Compound & Space group & System & Functional & Result & expt. \\
\hline
Cr$_{2}$(OH)$_{3}$Cl$_{3}$ & Cm, monoclinic & - & r2SCAN+U & density 2.79 g/cm³; energy above competing phases 31 meV/atom & - \\
Mn$_{2}$Sc$_{2}$Se$_{5}$ & R3m, rhombohedral & - & r2SCAN+rVV10 & density 4.74 g/cm³; energy above competing phases 19 meV/atom; cohesive energy 4.70 eV/atom & - \\
HfMoO$_{4}$ & C2/m, monoclinic & - & r2SCAN+U & density 7.72 g/cm³; energy above competing phases 56 meV/atom & - \\
Cu$_{3}$FeRh$_{4}$O$_{9}$ & P$\bar{6}$m2, hexagonal & - & r2SCAN+U & density 6.77 g/cm³; energy above competing phases 17 meV/atom & - \\
TiTa$_{3}$WB$_{5}$O$_{20}$ & I4$_{1}$md, tetragonal & - & HSE06 & density 7.37 g/cm³; energy above competing phases 37 meV/atom & - \\
BiRh2O6 & Pnnm & - & r²SCAN & density 8.16 g/cm³; energy above competing phases 86 meV/atom; cohesive energy 4.29 eV/atom; states at Fermi level 0.38 per eV per atom & - \\
NbWCo$_{4}$ & F$\bar{4}$3m, cubic & - & r²SCAN & density 11.20 g/cm³; cohesive energy 5.53 eV/atom; states at Fermi level 0.808 per eV per atom & - \\
Na$_{2}$Rh$_{2}$Cd$_{2}$B & I4/mmm, tetragonal & - & r²SCAN & density 5.90 g/cm³; energy above competing phases 62 meV/atom; cohesive energy 3.23 eV/atom; states at Fermi level 0.21 per eV per atom & - \\
Mg$_{3}$MnVO$_{5}$ & Cm, monoclinic & - & r2SCAN+U & density 4.39 g/cm³; energy above competing phases 36 meV/atom & - \\
LaAgMgSe$_{3}$ & Amm2, orthorhombic & - & r2SCAN+rVV10 & density 5.72 g/cm³; energy above competing phases 39 meV/atom; cohesive energy 4.36 eV/atom; states at Fermi level 0.11 per eV per atom & - \\
LiTiO$_{2}$ & Cm, monoclinic & - & r²SCAN & density 3.95 g/cm³; energy above competing phases 21 meV/atom; cohesive energy 5.84 eV/atom & LiTiO2 (Fm-3m): density = 3.8 g/cm³ (powder, cubic, disordered Li and Ti) \\
Fe3Sb2 & P63/mmc & - & r2SCAN+rVV10 & density 8.15 g/cm³; energy above competing phases 61 meV/atom; cohesive energy 4.01 eV/atom; states at Fermi level 0.23 per eV per atom & - \\
Nb$_{15}$Al$_{3}$Sn$_{2}$ & P2/m, monoclinic & - & r²SCAN & density 7.88 g/cm³; energy above competing phases 46 meV/atom; cohesive energy 5.89 eV/atom; states at Fermi level 0.83 per eV per atom & - \\
Y2MnCoSn2 & P21/m & - & r²SCAN & density 6.65 g/cm³; energy above competing phases 96 meV/atom; cohesive energy 4.32 eV/atom; states at Fermi level 0.40 per eV per atom & - \\
CoMnGaCrN$_{4}$ & Pmn2$_{1}$, orthorhombic & - & r²SCAN & density 5.62 g/cm³; energy above competing phases 67 meV/atom; cohesive energy 4.64 eV/atom; states at Fermi level 0.20 per eV per atom & - \\
Mn2FeGe & Cmcm & - & r²SCAN & density 7.65 g/cm³; cohesive energy 3.85 eV/atom; states at Fermi level 0.567 per eV per atom & - \\
Mo$_{2}$S$_{5}$ & R$\bar{3}$m, rhombohedral & - & r2SCAN+rVV10 & density 4.49 g/cm³; energy above competing phases 290 meV/atom; cohesive energy 4.47 eV/atom; states at Fermi level 0.32 per eV per atom & - \\
Co$_{5}$Pt$_{2}$Ga & Amm2, orthorhombic & - & r²SCAN & density 12.53 g/cm³; energy above competing phases 142 meV/atom; cohesive energy 4.82 eV/atom; states at Fermi level 0.59 per eV per atom & - \\
Sr$_{3}$AuPO$_{2}$ & Pmm2, orthorhombic & - & r²SCAN & density 5.99 g/cm³; energy above competing phases 126 meV/atom; cohesive energy 4.58 eV/atom; states at Fermi level 0.11 per eV per atom & - \\
AuAl$_{3}$S$_{5}$ & P2$_{1}$/m, monoclinic & no spin & r2SCAN+rVV10 & density 4.26 g/cm³; cohesive energy 4.43 eV/atom & - \\
NiZrSe$_{5}$ & P2$_{1}$/m, monoclinic & - & r2SCAN+rVV10 & density 5.82 g/cm³; energy above competing phases 35 meV/atom; cohesive energy 4.31 eV/atom; states at Fermi level 0.23 per eV per atom & - \\
BaVSe$_{4}$ & Pna2$_{1}$, orthorhombic & - & r²SCAN & density 5.33 g/cm³; energy above competing phases 3 meV/atom; cohesive energy 4.04 eV/atom & - \\
V$_{2}$AuGe & P1, triclinic & - & r²SCAN & density 10.16 g/cm³; energy above competing phases 66 meV/atom; cohesive energy 4.42 eV/atom; states at Fermi level 0.47 per eV per atom & - \\
ordered Mg$_{0.5}$Cd$_{0.5}$Se & Pna2$_{1}$, orthorhombic & - & r2SCAN+rVV10 & density 4.50 g/cm³; energy above competing phases 11 meV/atom; cohesive energy 3.23 eV/atom & - \\